Calculated properties

r2SCAN meta-GGA run on Sc₃NiPt₂ in P4/mmm finished: formation enthalpy = -1.03 eV atom⁻¹